First-principles data

rev-vdW-DF2 run on adsorbed cyclo-C(CH3)(NCH3)N(CH3)Si on the (111) surface of iridium finished: intramolecular Si–N bond length of the adsorbed species = 1.71 Å